Computed values

r2SCAN predicts that HfZrSi2 [Amm2] has an electronic density of states near the Fermi level (within about 0.2 eV) of 0.243 states/eV per atom, a Fermi-surface average of vF of 5.175 10⁵ m/s, a free-carrier plasma energy averaged over all directions of 3.683 eV and a direction-averaged ρλ of 23.95 10⁻¹⁶ Ω m².